* ZrWN2 in P-3m1: MACE-MPA-0 (machine-learned potential) single-crystal elastic constant C44 115.0 GPa
* Sr3ZrTi2O9 in Cmmm: rigid-ion Morse (force field) (remark: without LO-TO splitting) highest phonon wavenumber at q = 0 (without LO–TO splitting) 998 cm⁻¹